{"compound": "Si vacancy near the interface of nitrided SiO2 on 4H-SiC(11-20)", "system": "2.2 Å into the 4H-SiC from interface 1", "method": "TASK", "remark": "one site in one model; a metastable level in HSE06; a broken-symmetry spin state; the same calculation in HSE06 missed its lab check", "transition level above valence band of 4H-SiC (-1/-2) [eV]": 1.80}